First-principles data

Li$_{4}$Ca$_{3}$Ge$_{4}$ [Immm] by a learned potential, which relaxed it where DFT didn't → volume V from ML-potential-only geometry optimization 21.17 Å³ per atom, ML-potential formation energy at its own relaxed geometry -0.383 eV atom⁻¹, energy relative to competing phases after MLIP-only relaxation 150 meV atom⁻¹